Formula; Case; Functional; Remark; p-projected spin magnetization within the atom's PAW sphere [electrons]
α-quartz SiO2; complex of a C atom occupying an O lattice site and a C atom occupying a Si lattice site, charge +1, spin 1/2, about C1 symmetry, nucleus: O with 1 C at 1.33 Å and 1 Si at 1.67 Å, 1.33 Å from the atom with the most spin; HSE06; -; 0.129
baddeleyite-type HfO2; Mo atom occupying a Hf lattice site, charge 0, spin 1, about C1 symmetry, nucleus: O with 3 Hf at 2.16 to 2.24 Å and 1 Mo at 2.19 Å, 2.19 Å from the atom with the most spin; HSE06; -; -0.002
beta-Si3N4; Au atom occupying a Si lattice site, charge 0, spin 1/2, about C1 symmetry, nucleus: N with 2 Si at 1.68 to 1.70 Å and 1 Au at 1.95 Å, 3.27 Å from the atom with the most spin; HSE06; the ground state is unsure; 0.047